First-principles data

Q: What does BEEF-vdW give for As replacing Si (AsSi) (site 2 of 5) in orthorhombic Si4C [Imm2, #44] (on 1 of 40 sublattice sites)?
A: The N(E) within ~0.4 eV of EF is 0.093 states/eV per atom.